Simulation summary

GaAs–AlAsP (P content 81.25%) heterointerface on a (001) GaAs substrate
functional: HSE06 + spin-orbit coupling
conduction band lineup (AlAs$_{0.1875}$P$_{0.8125}$ measured from GaAs): -0.287 eV
valence band lineup (GaAs measured from AlAs$_{0.1875}$P$_{0.8125}$): 0.837 eV
computed band gap of GaAs: 1.304 eV
computed band gap of AlAs$_{0.1875}$P$_{0.8125}$: 1.854 eV